Q: What does transition-state theory on ωB97M(2)//PBE0-D3(BJ) give for the gas-phase reaction Ir(Me-amd)3 + H2O → Ir(OH)(Me-amd)2 + HMe-amd (Me-amd: N,N'-dimethylacetamidinato) (remark: not checked against measurements; the saddle lies below the separated products; the barrier from the reactants' complex may be much higher)?
A: The log10 of the pseudo-first-order rate constant in s⁻¹ at 100 Pa of co-reactant and 200 °C is -5.3, the log10 of the pseudo-first-order rate constant in s⁻¹ at 100 Pa of co-reactant and 300 °C is -4.0 and the log10 of the pseudo-first-order rate constant in s⁻¹ at 100 Pa of co-reactant and 400 °C is -3.1.

Q: What does transition-state theory on CCSD(T)//ωB97M-V give for the gas-phase reaction Y(OMe)3 + NH3 → Y(NH2)(OMe)2 + MeOH (remark: not checked against measurements; the saddle lies below the separated products; the reactants first form a complex; the barrier from the reactants' complex may be much higher)?
A: The log10 of the pseudo-first-order rate constant in s⁻¹ at 100 Pa of co-reactant and 200 °C is -1.1, the log10 of the pseudo-first-order rate constant in s⁻¹ at 100 Pa of co-reactant and 300 °C is 0.5 and the log10 of the pseudo-first-order rate constant in s⁻¹ at 100 Pa of co-reactant and 400 °C is 1.6.